Computed values

Nb3WS4Te4 (space group R3m)
functional: PBE+D3(BJ)
remark: doubtful: the cell and its end members may not have kept one structure
energy of mixing from WSTe and NbSTe in the R3m structure: -0.905 meV/atom